crystal; space group; system; theory; remark; result
chlorinated m-HfO2(-111) with 9.2 Cl/nm²; -; ligand transfer Cl* + Zn(C2H5)2 → C2H5* + ZnCl(C2H5), which hands C2H5 to a top Hf atom (originally bonded to 4 O and 3 Cl), 1.31 nm² supercell; r2SCAN+rVV10; "a far lower form of the product probably exists; includes the strain of a crowded layer; the product has a lower form"; zero-point vibrational energy correction to the overall reaction energy, separated reactants to separated products -0.01 eV
LiNbO3(10-11); R3c; LiNbO3-type structure, 16.9 Å slab, relaxed in the 1×1 cell, a corrugated cut whose sides interlock by 0.60 Å, with O outermost on both sides, on one of the slab's two faces, for the outermost O atom; DFT-r2SCAN; "may depend on the slab's thickness; the slab may have begun to change phase, so it may depend on the thickness"; "shortest O-Nb interatomic distance, lower of 2 distinct values 1.71 Å; d_min(O–Nb), higher of 2 distinct values 1.788 Å"
RhCl(CO)2* + Al* → Rh(CO)2* + AlCl* over Rh(211) at an Al precoverage of 5.6 per nm²; -; supercell area of 1.07 nm²; harmonic transition-state theory on optB88-vdW//rev-vdW-DF2; "the same calculation in rev-vdW-DF2 missed its lab check on clean surfaces' barriers; a ligand is bound by another atom than usual; an adsorbed state may be short-lived; it may split as it lands; may be too fast, as any rise to the separated fragments isn't counted"; "lg(k_f/s⁻¹) at 200 °C, site-normalised, unit coverages 11.2; lg(k_f/s⁻¹) at 300 °C, site-normalised, unit coverages 11.5; lg(k_f/s⁻¹) at 400 °C, site-normalised, unit coverages 11.7"
bilayer of MoSiGeN4 (N-Ge-N-Mo-N-Si-N from the bottom) on MoSi2N4 midway between AbBcBbA BcCaCcB and AbBcBbA CaAbAaC stacking; -; stacking listed bottom to top, anions in uppercase, layers strained to a common in-plane lattice constant; optB86b-vdW; not checked against measurements; "E_rel vs. AbBcBbA BcCaCcB stacking 14.50 meV per unit cell; interlayer distance between facing atomic planes 3.018 Å; potential step ΔV (upper minus lower vacuum) 573.1 mV"
indium zinc oxide (amorphous, 1 In per 5 Zn); -; Zn atom (bonded to 3 O at 1.89 to 1.97 Å), quenched structure 6, no defects; r2SCAN with semicore states; "such values missed their lab check; a learned potential made the glass"; C_Q (e²qQ/h) of ⁶⁷Zn 46.8 MHz
B3 (zinc blende) Al0.67Sc0.33N substitutionally doped with 8.33 cation% Ti and 8.33 anion% C; -; σ = 0, single SQS configuration, Al28Sc16Ti4C4N44; r2SCAN+rVV10; not checked against measurements; energy relative to the wurtzite phase 129.5 meV per formula unit
bixbyite In2O3; Ia-3; Ag substitutional on In (Ag(In)), charge +1, spin 1/2, on the In site with 6 O at a mean 2.18 Å, about Ci symmetry, nucleus: O with 3 In at 2.14 to 2.20 Å and 1 Ag at 2.24 Å, 2.24 Å from the atom with the most spin, mean of 2 alike; DFT-HSE06; -; "¹⁷O isotropic hyperfine coupling constant -56.6 MHz; electron–nuclear dipolar coupling constant T for ¹⁷O (A∥ = A_iso + 2T) -41.7 MHz; oxygen-17 quadrupole coupling constant (QCC) -3.68 MHz; EFG asymmetry parameter η 0.51; spin density integrated over the atom's Voronoi cell 0.258 electrons; site-projected net spin of s character (PAW sphere) 0.009 electrons"
(101)-oriented alpha-cristobalite SiO2 with 4.9 Q3 Si-OH surface sites per nm²; -; "band of the bend of OH bonded to Si (mixed with the Si-O stretch of OH bonded to Si; the higher in wavenumber of 2 such; one mode per cell) at the reacting site before the step O-HfCl3* + N2H4 → O-HfCl2(NHNH2)* + HCl (earlier: HfCl4 binds at O-H and loses Cl as HCl), 1.6 nm² surface cell"; DFT-PBEsol; such values missed their lab check in r2SCAN+rVV10; harmonic frequency 906 cm-1